HoIrPtSi2 (space group P4/nmm) / r²SCAN / crystal density: 12.16 g/cm^3 / E_compound − E_competing phases: -27 meV per atom / electronic density of states at the Fermi level N(E_F): 0.27 per eV per atom
RhTeCl (space group C2/m) / r2SCAN+rVV10 / crystal density: 6.33 g/cm^3 / E_compound − E_competing phases: -39 meV per atom / cohesive energy per atom: 3.92 eV atom⁻¹